| formula | system | theory | remark | result |
|---|---|---|---|---|
| W (110), bare | reaction Hf(NMe2)4 → Hf(NMe2)3* + NMe2* (Hf(NMe2)4 = tetrakis(dimethylamido)hafnium) at a full inhibitor layer of imidazole (bound by imidazole → C3H3N2* + ½ H2; 6.1 per nm²), 1.48 nm² supercell, gas pressure 10 Pa | transition-state theory on r2SCAN+rVV10 | not checked against measurements; from a constrained structure, not a true saddle; with estimated vibrations | log10 of the first-order pre-exponential factor for reaction of the adsorbed species in s⁻¹ at 250 °C 8.2; log10 of the first-order rate constant for reaction of the adsorbed species, in s⁻¹, at 250 °C -43.8 |
| Cu (111), bare | reaction Ru(acac)2(CO)2 → Ru(acac)(CO)2* + acac* (Ru(acac)2(CO)2 = bis(acetylacetonato)dicarbonylruthenium) at a full inhibitor layer of aniline (bound by aniline → C6H6N* + ½ H2; 5.4 per nm²), less one molecule per cell,, 1.48 nm² supercell, gas pressure 10 Pa | transition-state theory on r2SCAN+rVV10 | not checked against measurements; a higher saddle may lie on the way; a surface atom is drawn up, over an unknown barrier; an unconfirmed saddle; the inhibitors move aside, over an unknown barrier; with estimated vibrations | log10 of the first-order pre-exponential factor for reaction of the adsorbed species in s⁻¹ at 250 °C 12.8; log10 of the first-order rate constant for reaction of the adsorbed species, in s⁻¹, at 250 °C -11.4 |
| Mo native oxide, modeled as a-MoO3 with 4.1 OH/nm² | reaction O-[C4H12NSi]* + MoCl5 → O-MoCl4* + [C4H12NSi]Cl at a full inhibitor layer of bis(dimethylamino)dimethylsilane (bound by SiMe2(NMe2)2 + H* → SiC4H12N* + C2H7N; 2.0 per nm²), less one molecule per cell,, 1.46 nm² supercell, gas pressure 10 Pa | transition-state theory on r2SCAN+rVV10 | not checked against measurements; an unconfirmed saddle; one patch of a glass that a learned potential made; with estimated vibrations | log10 of the first-order pre-exponential factor for reaction of the adsorbed species in s⁻¹ at 400 °C 13.2; log10 of the first-order rate constant for reaction of the adsorbed species, in s⁻¹, at 400 °C 0.1 |
| amorphous Al2O3 film surface with an areal OH density of 7.2/nm² | reaction O-[C4H12NSi]* + MoCl5 → O-MoCl4* + [C4H12NSi]Cl at a full inhibitor layer of bis(dimethylamino)dimethylsilane (bound by SiMe2(NMe2)2 + H* → SiC4H12N* + C2H7N; 1.8 per nm²), 1.11 nm² supercell, gas pressure 10 Pa | transition-state theory on r2SCAN+rVV10 | not checked against measurements; an unconfirmed saddle; one patch of a glass that a learned potential made; other bonds change too; the slab has a lower form; with estimated vibrations | log10 of the first-order pre-exponential factor for reaction of the adsorbed species in s⁻¹ at 400 °C 11.5; log10 of the first-order rate constant for reaction of the adsorbed species, in s⁻¹, at 400 °C 4.0 |
| wurtzite CoO(0001) with 5.7 bridging OH per nm² (a model of cobalt's native oxide) | reaction Mo(NtBu)2(NMe2)2 → Mo(NtBu)2(NMe2)* + NMe2* (Mo(NtBu)2(NMe2)2 = bis(tert-butylimido)bis(dimethylamido)molybdenum), 1.40 nm² cell, gas at 10 Pa | transition-state theory on r2SCAN+rVV10 | this method missed its lab check on sticking probabilities; a lower path may exist; with estimated vibrations | log10 of the first-order pre-exponential factor for reaction of the adsorbed species in s⁻¹ at 250 °C 12.9; log10 of the first-order rate constant for reaction of the adsorbed species, in s⁻¹, at 250 °C 2.6 |
| amorphous HfO2 film surface with an areal OH density of 6.7/nm² | reaction O-[C4H12NSi]* + MoO2Cl2 → O-MoOCl2(O[C4H12NSi])* at a full inhibitor layer of bis(dimethylamino)dimethylsilane (bound by SiMe2(NMe2)2 + H* → SiC4H12N* + C2H7N; 1.7 per nm²), 1.19 nm² supercell, gas pressure 10 Pa | transition-state theory on r2SCAN+rVV10 | not checked against measurements; an unconfirmed saddle; one patch of a glass that a learned potential made; with estimated vibrations | log10 of the first-order pre-exponential factor for reaction of the adsorbed species in s⁻¹ at 400 °C 13.2; log10 of the first-order rate constant for reaction of the adsorbed species, in s⁻¹, at 400 °C -5.6 |
| Rh (111), bare | reaction Ru(EtCp)2 → Ru(EtCp)* + EtCp* (Ru(EtCp)2 = bis(ethylcyclopentadienyl)ruthenium) at a full inhibitor layer of butanethiol (bound by BuSH → C4H9S* + ½ H2; 7.0 per nm²), less one molecule per cell,, 0.99 nm² supercell, gas pressure 10 Pa | transition-state theory on r2SCAN+rVV10 | not checked against measurements; a surface atom is drawn up, over an unknown barrier; from a constrained structure, not a true saddle; r2SCAN+rVV10's magnetism here may be an artefact; the reference layer relaxed to a lower form; with estimated vibrations | log10 of the first-order pre-exponential factor for reaction of the adsorbed species in s⁻¹ at 250 °C 13.0; log10 of the first-order rate constant for reaction of the adsorbed species, in s⁻¹, at 250 °C -41.0 |
| bare TiN(100) | reaction NiCp2 → Ni(C5H5)* + C5H5* (NiCp2 = bis(cyclopentadienyl)nickel) at a full inhibitor layer of butanethiol (bound by BuSH → C4H9S* + ½ H2; 5.6 per nm²), less one molecule per cell,, 1.78 nm² cell, gas at 10 Pa | transition-state theory on r2SCAN+rVV10 | not checked against measurements; from a constrained structure, not a true saddle; the inhibitors move aside, over an unknown barrier; the reference layer relaxed to a lower form; with estimated vibrations | log10 of the first-order pre-exponential factor for reaction of the adsorbed species in s⁻¹ at 250 °C 12.9; log10 of the first-order rate constant for reaction of the adsorbed species, in s⁻¹, at 250 °C -28.9 |
| amorphous SiO2 film surface with an areal OH density of 4.1/nm² | reaction O-[C10H23Si]* + Ru(EtCp)2 → O-Ru(EtCp)* + [C10H23Si]EtCp (Ru(EtCp)2 = bis(ethylcyclopentadienyl)ruthenium) at a full inhibitor layer of (dimethylamino)dimethyl(octyl)silane (bound by SiMe2(nOct)(NMe2) + H* → SiC10H23* + C2H7N; 2.8 per nm²), less one molecule per cell,, 1.45 nm² supercell, gas pressure 10 Pa | transition-state theory on r2SCAN+rVV10 | not checked against measurements; from a constrained structure, not a true saddle; one patch of a glass that a learned potential made; the reference layer relaxed to a lower form; the slab has a lower form; with estimated vibrations | log10 of the first-order pre-exponential factor for reaction of the adsorbed species in s⁻¹ at 250 °C 11.1; log10 of the first-order rate constant for reaction of the adsorbed species, in s⁻¹, at 250 °C -42.5 |
| a-Si3N4 with 4.3 NH2/nm² and 4.3 NH/nm² | reaction [C6H5O]* + MoCl5 → Cl* + [C6H5O]MoCl4 at a full inhibitor layer of phenol (bound by phenol → C6H5O* + H*; 1.7 per nm²), 1.16 nm² supercell, gas pressure 10 Pa | transition-state theory on r2SCAN+rVV10 | not checked against measurements; from a constrained structure, not a true saddle; its edge-sharing tetrahedra may be unusually reactive; one patch of a glass that a learned potential made; the slab has a lower form; with estimated vibrations | log10 of the first-order pre-exponential factor for reaction of the adsorbed species in s⁻¹ at 400 °C 13.2; log10 of the first-order rate constant for reaction of the adsorbed species, in s⁻¹, at 400 °C -2.3 |
| 2×1 reconstruction of Si(100) with one OH and one H coadsorbed on each dimer and OH at the same end of every dimer in a row | reaction O-[C3H9Si]* + MoCl5 → O-MoCl4* + [C3H9Si]Cl at a full inhibitor layer of (dimethylamino)trimethylsilane (bound by SiMe3(NMe2) + H* → SiC3H9* + C2H7N; 3.4 per nm²), less one molecule per cell,, 1.18 nm² supercell, gas pressure 10 Pa | transition-state theory on r2SCAN+rVV10 | not checked against measurements; an electron may have moved between the precursor and the surface; an unconfirmed saddle; its electronic state is in doubt; with estimated vibrations | log10 of the first-order pre-exponential factor for reaction of the adsorbed species in s⁻¹ at 400 °C 11.3; log10 of the first-order rate constant for reaction of the adsorbed species, in s⁻¹, at 400 °C -4.3 |
| H/4H-SiC(0001) (one H on every first-layer Si) | reaction Si-H* + Hf(MeCp)2Me(OMe) → Si-Me* + HfH(MeCp)2(OMe) (Hf(MeCp)2Me(OMe) = methoxo(methyl)bis(methylcyclopentadienyl)hafnium), 0.98 nm² supercell, gas pressure 10 Pa | transition-state theory on r2SCAN+rVV10 | this method missed its lab check on sticking probabilities; a lower path may exist; on the hexagonally stacked one of this polytype's two terraces; with estimated vibrations | log10 of the first-order pre-exponential factor for reaction of the adsorbed species in s⁻¹ at 250 °C 9.9; log10 of the first-order rate constant for reaction of the adsorbed species, in s⁻¹, at 250 °C -14.6 |
| Ru (0001), bare | reaction Ru(tmm)(CO)3 → C7H5O3Ru* + H* (by C-H scission; Ru(tmm)(CO)3 = tricarbonyl(trimethylenemethane)ruthenium) at a full inhibitor layer of (dimethylamino)dimethyl(octyl)silane (bound by SiMe2(nOct)(NMe2) → SiC12H28N* + ½ H2; 1.9 per nm²), less one molecule per cell,, 1.57 nm² supercell, gas pressure 10 Pa | transition-state theory on r2SCAN+rVV10 | not checked against measurements; from a constrained structure, not a true saddle; the reference layer relaxed to a lower form; the top may be a constrained point on the way into the layer; with estimated vibrations | log10 of the first-order pre-exponential factor for reaction of the adsorbed species in s⁻¹ at 250 °C 12.1; log10 of the first-order rate constant for reaction of the adsorbed species, in s⁻¹, at 250 °C 12.3 |
| bare Mo(110) | reaction MoO2Cl2 → MoO2Cl* + Cl* at a full inhibitor layer of (dimethylamino)dimethyl(octyl)silane (bound by SiMe2(nOct)(NMe2) → SiC12H28N* + ½ H2; 2.6 per nm²), less one molecule per cell,, 1.54 nm² cell, gas at 10 Pa | transition-state theory on r2SCAN+rVV10 | not checked against measurements; from a constrained structure, not a true saddle; the adsorbed precursor is ionized, so this holds only at about one per cell; the top may be a constrained point on the way into the layer; with estimated vibrations | log10 of the first-order pre-exponential factor for reaction of the adsorbed species in s⁻¹ at 400 °C 11.8 |
| bare NiSi(010) slab cut from the Pnma cell with b as its shortest edge | reaction HfCp(NMe2)3 → Hf(NMe2)3* + C5H5* (with further changes of bonds; HfCp(NMe2)3 = (cyclopentadienyl)tris(dimethylamido)hafnium), 1.13 nm² supercell, gas pressure 10 Pa | transition-state theory on r2SCAN+rVV10 | this method missed its lab check on sticking probabilities; a lower path may exist; crowded by its periodic images; other bonds change too; the slab has a lower form; with estimated vibrations | log10 of the first-order pre-exponential factor for reaction of the adsorbed species in s⁻¹ at 250 °C 11.3; log10 of the first-order rate constant for reaction of the adsorbed species, in s⁻¹, at 250 °C -3.8 |
| hydroxylated hexagonal La2O3(0001), with 10.0 OH per nm² | reaction HfCl4 → HfCl3* + Cl* at a full inhibitor layer of butanethiol (bound by BuSH + OH* → C4H9S* + H2O; 5.8 per nm²), 1.20 nm² cell, gas at 10 Pa | transition-state theory on r2SCAN+rVV10 | not checked against measurements; an unconfirmed saddle; the inhibitors move aside, over an unknown barrier; the slab has a lower form; the surface has many forms, and lower ones may exist; with estimated vibrations | log10 of the first-order pre-exponential factor for reaction of the adsorbed species in s⁻¹ at 250 °C 10.4; log10 of the first-order rate constant for reaction of the adsorbed species, in s⁻¹, at 250 °C -8.9 |
| Cu2O(100) with 5.6 bridging OH per nm² (a model of copper's native oxide), carrying the product of Ru(cymene)(chd) → C16H21Ru* + H* (by C-H scission, and then H2O leaves to the gas, taking the surface's OH with it) | reaction Ru(cymene)(C6H7)* + H2 → RuH(C6H7)(cymene·H)*, 1.43 nm² cell, gas at 10 Pa | transition-state theory on r2SCAN+rVV10 | not checked against measurements; a lower path may exist; the precursor's own reaction is doubtful; with estimated vibrations | log10 of the first-order pre-exponential factor for reaction of the adsorbed species in s⁻¹ at 250 °C 12.5; log10 of the first-order rate constant for reaction of the adsorbed species, in s⁻¹, at 250 °C -3.0 |
| Pt (111), bare | reaction [C5H4N]* + Ru(tmm)(CO)3 → [C5H4N]Ru(tmm)(CO)2* + CO (Ru(tmm)(CO)3 = tricarbonyl(trimethylenemethane)ruthenium) at a full inhibitor layer of pyridine (bound by pyridine → C5H4N* + ½ H2; 4.2 per nm²), less one molecule per cell,, 1.67 nm² supercell, gas pressure 10 Pa | transition-state theory on r2SCAN+rVV10 | not checked against measurements; from a constrained structure, not a true saddle; with estimated vibrations | log10 of the first-order pre-exponential factor for reaction of the adsorbed species in s⁻¹ at 250 °C 11.8; log10 of the first-order rate constant for reaction of the adsorbed species, in s⁻¹, at 250 °C -22.8 |
| Co (0001), bare | reaction Ru(EtCp)(dmpd) → Ru(EtCp)* + dmpd* (Ru(EtCp)(dmpd) = (2,4-dimethylpentadienyl)(ethylcyclopentadienyl)ruthenium), 0.84 nm² supercell, gas pressure 10 Pa | transition-state theory on r2SCAN+rVV10 | this method missed its lab check on sticking probabilities; a lower, reacted state exists; crowded by its periodic images; with estimated vibrations | log10 of the first-order pre-exponential factor for reaction of the adsorbed species in s⁻¹ at 250 °C 12.4; log10 of the first-order rate constant for reaction of the adsorbed species, in s⁻¹, at 250 °C 7.4 |
| clean distorted cubic-phase TaN(100) | reaction SiMe3(NMe2) → SiMe3* + NMe2* (SiMe3(NMe2) = (dimethylamino)trimethylsilane), 1.54 nm² supercell, gas pressure 10 Pa | transition-state theory on r2SCAN+rVV10 | this method missed its lab check on sticking probabilities; a structure isn't fully relaxed; the ideal slab's distortion is peculiar to this cell; the saddle may be that of another motion | log10 of the first-order pre-exponential factor for reaction of the adsorbed species in s⁻¹ at 250 °C 12.1; log10 of the first-order rate constant for reaction of the adsorbed species, in s⁻¹, at 250 °C 8.5 |
| hydroxylated rutile SnO2(110), with 4.7 terminal OH and 4.7 bridging OH per nm² | reaction O-H* + MoO2Cl2 → O-MoOCl2(OH)*, 1.29 nm² cell, gas at 10 Pa | transition-state theory on r2SCAN+rVV10 | this method missed its lab check on sticking probabilities; a lower path may exist; other bonds change too; sensitive to the slab's thickness; with estimated vibrations | log10 of the first-order pre-exponential factor for reaction of the adsorbed species in s⁻¹ at 250 °C 12.7; log10 of the first-order rate constant for reaction of the adsorbed species, in s⁻¹, at 250 °C 7.9 |
| amorphous RuO2 film on Ru(0001) bearing 3.8 OH/nm² (model of the native oxide on Ru) | reaction [C5H7O2]* + Ru(tmm)(CO)3 → [C5H7O2]Ru(tmm)(CO)2* + CO (Ru(tmm)(CO)3 = tricarbonyl(trimethylenemethane)ruthenium) at a full inhibitor layer of acetylacetone (enol) (bound by Hacac + OH* → C5H7O2* + H2O; 2.5 per nm²), 1.57 nm² supercell, gas pressure 10 Pa | transition-state theory on r2SCAN+rVV10 | not checked against measurements; one patch of a glass that a learned potential made; with estimated vibrations | log10 of the first-order pre-exponential factor for reaction of the adsorbed species in s⁻¹ at 250 °C 12.4; log10 of the first-order rate constant for reaction of the adsorbed species, in s⁻¹, at 250 °C -2.5 |
| Si0.5Ge0.5(100) with OH on each dimer's Si and H on its Ge, on alternate sides of the row | reaction OH* + aniline → NHPh* + H2O, 1.22 nm² supercell, gas pressure 10 Pa | transition-state theory on r2SCAN+rVV10 | this method missed its lab check on sticking probabilities; a higher saddle may lie on the way; one random arrangement of the alloy | log10 of the first-order pre-exponential factor for reaction of the adsorbed species in s⁻¹ at 250 °C 11.4; log10 of the back-reaction rate constant in s⁻¹ at 250 °C 0.0 |
| amorphous InGaZnO4 film surface with an areal OH density of 6.9/nm² | reaction [C6H6N]* + Ru(tmm)(CO)3 → [C6H6N]Ru(tmm)(CO)2* + CO (Ru(tmm)(CO)3 = tricarbonyl(trimethylenemethane)ruthenium) at a full inhibitor layer of aniline (bound by aniline + OH* → C6H6N* + H2O; 4.3 per nm²), less one molecule per cell,, 1.16 nm² supercell, gas pressure 10 Pa | transition-state theory on r2SCAN+rVV10 | not checked against measurements; a higher saddle may lie on the way; a spectator ligand has slipped on or left its metal; one patch of a glass that a learned potential made; the slab has a lower form; with estimated vibrations | log10 of the first-order pre-exponential factor for reaction of the adsorbed species in s⁻¹ at 250 °C 12.9; log10 of the first-order rate constant for reaction of the adsorbed species, in s⁻¹, at 250 °C -18.9 |